Computed values

When ZnHgSSe in P3m1, trigonal (-3% isotropic strain within the (10-10) plane) is calculated with TASK, the electron band mass is 0.14 m_e.